First-principles data

Si dangling bond (backed by three O) with added F near the interface of SiO2 on Si(110), 4.3 Å into the amorphous SiO2 from interface 2 by HISS (remark: one site in one model; shallow levels aren't counted; a lower structure may be missing) -> stable charge q for E_V ≤ E_F ≤ E_C of Si 0.00 e